| crystal | case | functional | remark | result |
|---|---|---|---|---|
| an O vacancy near the interface of SiO2 on 4H-SiC(1-100) | 4.6 Å into the amorphous SiO2 from interface 2, at a site bonded to 2 Si | HSE06 hybrid DFT | one site in one model; one charge is only metastable; this method missed its lab check; includes rebonding | vertical transition level for charge -2 to -1 above the VBM of 4H-SiC 2.31 eV; Franck-Condon shift in the final state of the -2 → -1 charge transition 1.53 eV; total mass-weighted displacement, -1/-2 11.4 amu^½ Å |
| threefold-coordinated C atom with one dangling bond and three Si neighbours, near the interface between Al$_{2}$O$_{3}$ and 4H-SiC(0001) | 1.0 Å into the 4H-SiC from interface 2, the C face, (000-1), of 4H-SiC against Al2O3 | HSE06 hybrid DFT | one site in one model; one charge is only metastable; this method failed its lab check | vertical transition level for charge +1 to 0 above the VBM of 4H-SiC 0.30 eV; Franck-Condon shift in the final state of the +1 → 0 charge transition 0.50 eV; total mass-weighted displacement, +1/0 1.2 amu^½ Å |